Zr2Hg3Ge2Te2 in I4/mmm, no. 139 by DFT (r2SCAN) -> density 8.90 g/cm³, cohesive energy 3.37 eV/atom, states at Fermi level 0.231 per eV per atom
LaPS in P21/m, no. 11 by r2SCAN+rVV10 -> density 4.84 g/cm³, energy above competing phases -69 meV/atom, cohesive energy 5.54 eV/atom